The I3 (T2) stacking fault on (0001) in SiC in P63mc was studied in HSE06 on r2SCAN geometries (remark: not checked against measurements), where its planar fault energy equals -46.3 mJ/m².